DFT results

| compound | system | functional | remark | ¹⁷O quadrupole coupling C_Q (eQV_zz/h) [MHz] |
|---|---|---|---|---|
| underdense amorphous InGaZnO₄ of density 5.53 g/cm³ | O atom (bonded to 2 In and 1 Ga at 1.85 to 2.11 Å), quenched sample no. 7, free of defects | r2SCAN with semicore states | such values missed their lab check; a learned potential made the glass | 3.86 |